Ta6W5Co [Immm]; DFT-PBEsol; N(E) within ~0.4 eV of E_F 0.643 states/eV per atom; Voigt–Reuss–Hill shear modulus 105.9 GPa; Hill-averaged Young's modulus 279.5 GPa; highest Gamma-point phonon wavenumber of the calculated cell 206.6 1/cm; VRH Poisson's ratio 0.319; isotropic aggregate V_P 4.746 km/s
Y3Mn2Ge7 [P2/m]; AM05; N(E) within ~0.4 eV of E_F 0.584 states/eV per atom
AgCrTiS4 [P2]; HISS; theoretical width of the largest electronic gap close to E_F 1.587 eV; theoretical occupied-unoccupied gap 1.587 eV; largest local magnetic moment (spin contribution) 2.969 μB
Ca2Cu4PtGe3 [P-4m2], neutral Ge vacancy (4-fold site), 30-atom cell, from the pure elements; hybrid DFT (HSE06) (remark: doubtful: it includes the strain energy of another functional's geometry); formation energy 1.45 eV
CuGa2AsTe2, (100) thin film, ~10 Å thick, indexed on the ordered crystal's axes, outermost As replaced by Sb; HISS; ionization potential 4.57 eV
TaSe3 [P21/m], Mg substituting for Ta (site 2 of 2), 1 in 8; DFT (r2SCAN); N(E) within ~0.4 eV of E_F 0.244 states/eV per atom
Pt3S4Te2 [C2/m]; r²SCAN+D3(BJ); length of lattice vector a 6.373 Å; lattice parameter b 11.08 Å; c 5.594 Å
ordered Hf0.6Zr0.4S1.8Se0.2 [P3m1], Cl incorporated on the S sublattice (ClS) (site 7 of 9), sublattice concentration 1/27; r²SCAN+D3(BJ) (remark: doubtful: the moment doesn't fit the electron count, so bands are partly filled on this k-mesh); net spin magnetic moment per cell 0.529 μB; largest local magnetic moment (spin contribution) 0.076 μB
Ac4CoCl5 [C2/m], neutral Ac self-interstitial (Ac_i), 30-atom supercell, elemental reference states; DFT (r2SCAN) (remark: doubtful); formation energy 1.42 eV
MgZn2WN4 [I-42m]; DFT-PBEsol (remark: doubtful); harmonic average of the effective mass of holes over crystal directions 0.881 m₀
InGa4Al3N8 [P3m1], neutral N vacancy (site 7 of 8), 48-atom cell; DFT (r2SCAN); average outward breathing displacement of the defect's nearest neighbours -0.066 Å; largest displacement of a host atom 0.213 Å
HfCuGeSi [P4/nmm]; DFT (r2SCAN); E_form -0.45 eV per atom